Calculated properties

compound	symmetry	system	theory	remark	result
La3Fe2Sb3O14	R-3m	-	HSE06	-	largest spin moment on one atom 3.703 μB
Fe4Pt2Pd5Ni5	Cm, No. 8	substitutional Li impurity at the Ni site (site 3 of 3), 20% Li	PBEsol	-	lattice constant a 10.50 Å; lattice constant b 7.441 Å; lattice constant c 5.248 Å; mean distance from the doped site to its 12 nearest neighbours 2.608 Å; change in volume per atom 0.624 %
Ca3Mg2Zn2	-	(100)-cut slab, about 11 Å thick (on the ordered crystal's own axes), with Cd for the outermost Mg	HSE06	-	calculated band gap 0.00 eV
IrSbAs	-	(001) film, about 9 Å thick (on the ordered crystal's own axes)	vdW-DF-cx	-	work function 4.65 eV
BaGaAlTe4	P4/nbm	(100) surface, 8.4 Å film	HSE06	-	surface energy 0.18 J/m2
PtCuZn3Sn2	P63/mmc	neutral Sn vacancy, 42-atom cell, from the pure elements	PBEsol	-	defect formation energy 1.29 eV
AuAg4Sn (010)	Amm2, No. 38	9.2 Å film	r2SCAN	-	mean distance to the nearest neighbour 2.802 Å; distance between the film's outermost nuclei 8.016 Å; shortest distance between two atoms 2.737 Å
Ti2AlC	R-3m	neutral C vacancy, 28-atom cell, from the pure elements	r2SCAN+rVV10	-	defect formation energy 3.42 eV
Ag3VS3Se	R3m, No. 160	substitutional Mg impurity at the Ag site, 1 in 12	PBEsol	-	net spin moment of the cell 1 μB; largest spin moment on one atom 0.489 μB
Cu12Ga3Ge	Fmm2, No. 42	-	PET-OMAD-S (machine-learned potential)	-	energy of formation -0.11 eV/atom
MgTi2FeIr2Ga2	P-4m2, No. 115	neutral antisite Fe on the Mg sublattice, 32-atom cell	PBEsol	-	density of states within about 0.4 eV of the Fermi level 0.451 states/eV per atom; spin polarisation near the Fermi level 14.72 %; net spin moment of the cell 0.557 μB; largest spin moment on one atom 0.245 μB
MnPd8	I4/mmm, No. 139	-	SevenNet-0 (machine-learned potential)	-	shear modulus (Hill average) 38.51 GPa; Young's modulus (Hill average) 105.8 GPa; elastic constant C11 213.3 GPa; elastic constant C12 78.60 GPa; elastic constant C13 125.3 GPa; elastic constant C33 166.6 GPa
Ta3Sn	P4/mmm, No. 123	-	r2SCAN	-	density of states within about 0.4 eV of the Fermi level 0.653 states/eV per atom
Ta4Nb3VC8	P2/m, No. 10	-	mBEEF	-	density of states within about 0.4 eV of the Fermi level 0.366 states/eV per atom
CrWB8	Pmmm, No. 47	-	RPA@r2SCAN	-	energy of formation -0.17 eV/atom
ordered Cd0.25Hg0.5Zn0.25S (100)	I-42m, No. 121	8.6 Å film	r2SCAN+SOC	doubtful: it includes the strain energy of another functional's geometry	surface energy 0.71 J/m2
aluminum	Immm, No. 71	substitutional Nb dopant, 1 in 48	HSE06	doubtful	substitution energy -1.21 eV
Mg2Pt4Pd2B	-	(101)-cut slab, about 9 Å thick ({111} on the underlying cubic axes), with Ag for the outermost Mg	LDA	-	work function 5.54 eV
Nb3MoAl2C2 (11-20)	P3m1, No. 156	6.1 Å film	PBEsol	-	density of states within about 0.2 eV of the Fermi level 0.747 states/eV per atom
Pb2CdSe3 (10-10)	P-3m1, No. 164	14.6 Å film	PBEsol	-	calculated band gap 0.83 eV
SrPtSbAs	Amm2	-	r2SCAN	-	energy of formation -0.87 eV/atom
Rb2YScS4	P-3m1	-	PBEsol	-	lowest optical phonon at the zone centre (negative if imaginary) 53.24 cm⁻¹
Ni2MnGa (100)	I4/mmm, No. 139	7.5 Å film	r2SCAN	-	density of states within about 0.2 eV of the Fermi level 0.562 states/eV per atom; spin polarisation near the Fermi level -21.09 %; largest spin moment on one atom 4.100 μB
Sr2CdSb2	Cmc2_1, No. 36	-	HISS	-	calculated band gap 1.43 eV
LaPtAuGa2	Cmme, No. 67	substitutional Ir impurity at the Pt site, 1 in 6	PBEsol	-	density of states within about 0.4 eV of the Fermi level 0.578 states/eV per atom
Ba5TaN4F2	Cm, No. 8	substitutional S impurity at the N site (4-fold site), 1 in 12	r2SCAN	-	lattice constant a 6.505 Å; lattice constant b 10.42 Å; lattice constant c 7.957 Å; mean distance from the doped site to its nearest neighbour 2.458 Å; change in volume per atom 2.817 %
Na2SrSnCl6	R3, No. 146	neutral Cl vacancy (site 1 of 2), 30-atom cell	OFR2	-	net spin moment of the cell 1 μB; largest spin moment on one atom 0.326 μB
TaAuAg	-	(110)-cut slab, about 8 Å thick	r2SCAN	-	density of states within about 0.2 eV of the Fermi level 0.626 states/eV per atom
PdPtSn	P-62m	Ag substituting for Pt, 1 in 9	OFR2	-	density of states within about 0.4 eV of the Fermi level 0.251 states/eV per atom
Rb3K3Cd6As4P2	C2/m	-	PBEsol	-	volume 29.6 Å³/atom
Ga2AlP3	Cc, No. 9	-	DD-r2SCANH	-	calculated widest gap near the Fermi level 2.545 eV; calculated gap between filled and empty levels 2.545 eV
Heusler ScPd2Ga	-	-	LDA (VWN)	-	calculated band gap 0.00 eV